We ran PBE on scandium indium gallium oxide (ScInGa2O6) in R3 (+1.5% shear strain between [1-100] and [11-20]) and found that its effective mass of electrons is 0.29 m_0.

When GeBi4Te7 in P-3m1 (at 2 GPa) is calculated with rev-vdW-DF2, the effective mass of electrons is 0.10 m_0. In experiments on GeBi4Te7 (P-3m1), the electron mass is 0.27 m_e (298 K, conductivity mass, strongly degenerate n-type, plasma-edge reflectivity).

We ran PBEsol on Cu4In3AlO8 in P2/m (+1% uniaxial strain along [001], other dimensions held) and found that its effective mass of electrons is 0.49 m_0.

We ran r2SCAN+SOC on scheelite-type AgTcO4 in I4_1/a (+2% uniaxial strain along [001]) (remark: doubtful) and found that its effective mass of electrons is 1.38 m_0.

When Sc2Ga2SbN5 in I-4m2 is calculated with r²SCAN, the effective mass of electrons is 2.06 m_0.

When cotunnite HfO2 in Pnma is calculated with PBEsol, the effective mass of electrons is 0.87 m_0.

We ran r²SCAN on potassium aluminum hafnium oxide (KAlHf2O6) in P4/mmm and found that its effective mass of electrons is 0.38 m_0.

We ran GLLB-SC on fluorite-type MgF2 in Fm-3m and found that its effective mass of electrons is 0.58 m_0.